{"formula": "magnesium cobalt nickel boride MgCoNi2B2", "sg": "P6_2, hexagonal", "xc": "r²SCAN", "volume [Å³/atom]": 9.7}
{"formula": "CaIn2Te4", "sg": "I422", "xc": "r²SCAN+rVV10", "formation energy [eV/atom]": -0.79}
{"formula": "WC-type VN", "expt.": "VN (Fm-3m): formation enthalpy -217.2 kJ/mol (298 K)", "xc": "LDA", "formation energy [eV/atom]": -1.59}
{"formula": "NaCN", "sg": "Imm2", "xc": "r²SCAN", "volume [Å³/atom]": 15.9}